According to MACE-MPA-0 (machine-learned potential), Ru3RhAl4 (Pmmm) has an enthalpy of formation of -0.8 eV/atom. At the rVV10 level, Pt4S5Te3 (P3m1) shows an enthalpy of formation of -0.3 eV/atom.